Computed values

Task: estimate the PBEsol result for chlorine incorporated on the selenium sublattice in ordered Cd0.75Hg0.25Se0.25Te0.75 (R3m, no. 160) (1/4 substitution) (remark: doubtful: it includes the strain energy of another functional's geometry).
Answer: substitution energy 0.3 eV